Calculated properties

Crystal	Space group	Theory	A-band excitation energy of Bi(III) [eV]
Na3ScBr6	P-31c	r2SCAN with spin-orbit coupling, ΔSCF scaled to measurement	3.18